crystal & system & functional & remark & molecular adsorption energy (negative if bound) [eV] \\
\hline
amorphous SiO$_{2}$ with 4.1 OH per 100 Å² of surface & (cyclopentadienyl)tris(dimethylamido)hafnium adsorbed on a full inhibitor layer of butylphosphonic acid (bound by BuPO3H2 + OH* → PC4H10O3* + H2O; 3.4 per nm²), supercell area of 1.45 nm² & rev-vdW-DF2//r2SCAN+rVV10 & not checked against measurements; one patch of a glass that a learned potential made; the slab has a lower form & -0.74 \\